DFT results

1. 3C-CSi, substitutional Ti impurity at the C site, 1×10²⁰ defects per cm³, +1 charge state, spin 1/2, Ti relaxed to an interstitial-like position next to its vacated site, excluding scattering by free carriers: HSE06 (partly with r2SCAN force constants) + T-matrix and Boltzmann transport (remark: the same calculation in r2SCAN missed its lab check on dopants that give free carriers; the defect's scattering is probably a little low; leaves out scattering by the defect's spin or reorientation; may not be converged in the phonon mesh; from a small supercell, whose images affect the defect strongly) κ_lat at 300 K with the defect modeled as a pure force-constant perturbation 220 W m⁻¹ K⁻¹